Computed values

compound; space group; theory; result
MgNi2Ga; P42/mmc, #131; r2SCAN+rVV10; density of states within about 0.4 eV of the Fermi energy 0.515 states/eV per atom
As8S9; R-3m, #166; HSE06+D3(BJ); calculated VBM–CBM gap 0.44 eV